Formula	Space group	Case	Functional	Density of electronic states g(E) within roughly 0.2 eV on either side of the Fermi level [states/eV per atom]	Strain energy [meV atom⁻¹]	Mean in-plane stress σ_∥ (positive = tensile) [GPa]
Ti2Nb3Mo3	Pmm2	ε_biax = +1.2% in the (010) plane	r²SCAN	1.219	2.884	2.414